First-principles data

Q: What does DFT-PBEsol give for Nb3PtSi4 in Pm?
A: The mean Nb-site bond distance (CN = 7) is 2.685 angstrom.

Task: estimate the DFT-r2SCAN result for HfNbO4 in P2_1.
Answer: mean Nb-site bond distance (CN = 7) 2.116 angstrom

Q: What does DFT-r2SCAN give for HfTiNb2Si4 in Pm?
A: The mean Nb-site bond distance (CN = 7) is 2.669 angstrom.